Calculated properties

Q: What does DFT-LDA give for an ultrathin sheet of TaSn₂S₂Se₄ (#12) (2-layer stack)?
A: The density of states within about 0.2 eV of the Fermi energy is 0.206 states/eV per atom.

Q: What does DFT (PBEsol) give for Fe2Co (P-6m2)?
A: The density of states within about 0.2 eV of the Fermi energy is 1.501 states/eV per atom.

Q: What does DFT (PBEsol) give for the (001) surface of Rh2ZnIn5 (P42/m) (7.1 Å film)?
A: The density of states within about 0.2 eV of the Fermi energy is 0.550 states/eV per atom.

Q: What does DFT (PBEsol) give for the (0 1 0) face of CuNi₃Sn₂Sb (copper nickel tin antimonide) (#8) (6.0-Å-thick slab)?
A: The density of states within about 0.2 eV of the Fermi energy is 0.647 states/eV per atom.